Crystal & Functional & Remark & Rate per path of hopping in the easiest direction (25 °C) [s⁻¹] & Rate per path of hopping in the easiest direction (100 °C) [s⁻¹] & Rate per path of hopping in the easiest direction (250 °C) [s⁻¹] & Rate per path of hopping in the easiest direction (400 °C) [s⁻¹] \\
\hline
a single Mo adatom on Ru(0001) with Si in a quarter of its top layer & transition-state theory on PBEsol & not checked against measurements; the added element's arrangement is assumed & 350 & 37000 & 7.3e+06 & 1.4e+08 \\